Calculated properties

[DFT-LDA] HfZrS4 (C2/m), -1.5% uniaxial strain along [010]: calculated lowest direct bandgap = 0.762 eV
[r2SCANh] Ca7MgSi4 (#215) (remark: doubtful: it includes the strain energy of another functional's geometry): mixing energy relative to Mg2Si and Ca2Si in the Fm-3m structure = 20.46 meV atom⁻¹
[DFT (PBEsol)] ordered Mn2Ga0.5Al0.5 (#65), -1.2% biaxial strain in the (001) plane: lowest zone-centre optic mode frequency (negative when imaginary) = 204.7 cm-1
[HSE06 hybrid DFT] TaAu4 (I4/m) (remark: without LO-TO splitting): ω_max(Γ) = 147 cm-1